monoclinic HfMoN$_2$ (C2/m) / r²SCAN / mean distance from the Mo site to its 6 nearest neighbours: 2.196 Å
HfW2MoO8 (P2/m) / PBEsol / mean distance from the Mo site to its 6 nearest neighbours: 2.048 Å
monoclinic TaMoCN (Cm) / PBEsol / mean distance from the Mo site to its 6 nearest neighbours: 2.198 Å
monoclinic TaMoO$_4$ (P2$_1$/c) / PBEsol / mean distance from the Mo site to its 6 nearest neighbours: 2.086 Å
Sc2CoMoO6 (C2/m) / PBE (remark: doubtful) / mean distance from the Mo site to its 6 nearest neighbours: 2.011 Å
monoclinic TaMoTe$_4$ (P2/m) / r²SCAN+rVV10 / mean distance from the Mo site to its 6 nearest neighbours: 2.748 Å